Simulation summary

1. gaseous TaF5(OH2)⁻, doublet, anion of: aquapentafluorotantalum: ωB97X-D3(BJ) maximum bond angle θ(F-Ta-O) 162 °
2. gaseous TaF4(OH)⁺, doublet, cation of: tetrafluoro(hydroxo)tantalum: ωB97X-D3(BJ) maximum bond angle θ(F-Ta-O) 176 °